Crystal	Functional	Interfacial energy γ [J/m2]
InGaP2 (001)/TiGe2 interface	r²SCAN	0.727
InAs (001)/Sb interface	r²SCAN	0.651
GaSb (110)/Pt interface	r²SCAN	-1.54
Ge (001)/Ni3Si interface	r²SCAN	1.03